Computed values

Q: What does r2SCAN give for the (01-12) surface of ZnSn(BO3)2 (space group R-3)?
A: The surface energy is 1.01 J m⁻².